crystal & symmetry & system & theory & remark & result \\
\hline
InPS3 & C2/m, #12 & in the unit cell of AgPS3 & rev-vdW-DF2 & - & direction-averaged hole mass mh (harmonic mean) 1.078 m0 \\
CdPbSe2 & R-3m, #166 & - & DFT (PBE) & - & direction-averaged hole mass mh (harmonic mean) 0.446 m0 \\
Li2GeMoO6 & R-3 & at 2 GPa & optB88-vdW & - & direction-averaged hole mass mh (harmonic mean) 1.963 m0 \\
alpha-tungsten trioxide & P4/nmm, #129 & [001]–[110] shear strain: +3% & DFT (PBE) & doubtful & direction-averaged hole mass mh (harmonic mean) 1.682 m0 \\
BaPbZr2O6 & Cm, #8 & -1.5% biaxial strain parallel to (100) & DFT (PBEsol) & doubtful & direction-averaged hole mass mh (harmonic mean) 1.616 m0 \\
RuTl3 & P4_2/mnm, #136 & - & SCAN & - & direction-averaged hole mass mh (harmonic mean) 0.179 m0 \\
double perovskite Cs2AgInF6 & Fm-3m, #225 & - & r2SCAN+D3(BJ)+SOC & doubtful & direction-averaged hole mass mh (harmonic mean) 2.233 m0 \\
Na3BN2 & P2_1/c, #14 & +1.6% biaxial strain parallel to (100) & DFT (PBEsol) & - & direction-averaged hole mass mh (harmonic mean) 3.700 m0; energy relative to the unstrained structure 1.621 meV/atom; mean in-plane stress σ∥ (positive = tensile) 1.227 GPa \\
lead metaantimonate & R-3m, #166 & - & r2SCAN meta-GGA & doubtful & direction-averaged hole mass mh (harmonic mean) 5.132 m0 \\
As4Se4BrClI2 & - & 2D slab & TPSS & - & direction-averaged hole mass mh (harmonic mean) 0.951 m0 \\
SrSnF4 & P2_1, #4 & - & DFT (PBE) & doubtful & direction-averaged hole mass mh (harmonic mean) 1.744 m0 \\
Ga2SeS & P63mc & +0.75% biaxial strain in the (0001) plane & PBE+D3(BJ) & - & direction-averaged hole mass mh (harmonic mean) 0.305 m0; energy relative to the unstrained structure 0.784 meV/atom; mean in-plane stress σ∥ (positive = tensile) 0.871 GPa \\